First-principles data

Ni2In2O7 in Fd-3m by r2SCAN -> shear modulus 122 GPa, Young's modulus E 310 GPa